Simulation summary

DFT (r2SCAN) gives Co₃Si₅Tb₂ (Ibam, orthorhombic) a ρ of 7.17 g/cm³.
hybrid DFT (HSE06) gives C₃H₈NaO₆P (P2₁/c, monoclinic) a calculated minimum direct energy gap of 5.99 eV and a calculated fundamental gap including spin–orbit effects of 5.99 eV.